Simulation summary

Within PBEsol, Pb2SnMgTe4 (R-3m) is found to have a conduction-band effective mass of 0.15 m_e.
TlPbBr3 (Pm-3m) was studied in PBEsol (remark: doubtful), where its conduction-band effective mass equals 0.58 m_e.
Within PBEsol, CsGeO₆Cl (P312) (+1.6% [112̄0] uniaxial strain) is found to have a conduction-band effective mass of 0.71 m_e.
CBrN (Imm2) was studied in HSE03, where its conduction-band effective mass equals 0.75 m_e.
BeCu₂GeS₄ (I4̄) was studied in PBEsol, where its conduction-band effective mass equals 0.38 m_e.
Within r2SCAN, BaSrYFeO₆ (F4̄3m) is found to have a conduction-band effective mass of 1.02 m_e.
CsCl-type calcium oxide was studied in HISS+SOC, where its conduction-band effective mass equals 0.59 m_e. Experimentally, CaO (phase not stated) has an electron mass of 0.5 m_e (700 K, Hall mobility).
C₆H₂Br₂N₂O (P2₁2₁2₁) was studied in rVV10, where its conduction-band effective mass equals 4.10 m_e.
Within PBEsol, MgCd₂Hg₂Te₅ (Cm) is found to have a conduction-band effective mass of 0.04 m_e.
Within r2SCAN+rVV10, RuFeP4 (P2/m) (-1% biaxial strain in the (001) plane) is found to have a conduction-band effective mass of 1.13 m_e.
Within rVV10, C₂₂H₁₂S₄ (P1̄) (2 GPa) (remark: doubtful: the cell isn't fully relaxed) is found to have a conduction-band effective mass of 2.85 m_e.
Within r2SCAN+D3(BJ), indium selenide bromide (P2₁/m) is found to have a conduction-band effective mass of 0.22 m_e.
Ag₂GeS₂Te (Cmc2₁) was studied in PBEsol, where its conduction-band effective mass equals 0.07 m_e.
MgCdZn₂O₄ (R3m) ((112̄0) in-plane biaxial strain of +3%, no out-of-plane cell relaxation) was studied in LDA, where its conduction-band effective mass equals 0.14 m_e.
Within HSE06, LiVSe2 (R3m) (+0.75% biaxial strain in the (0001) plane) is found to have a conduction-band effective mass of 0.61 m_e.
Within rMGGAC, B₂AsP (P4̄m2) is found to have a conduction-band effective mass of 0.33 m_e.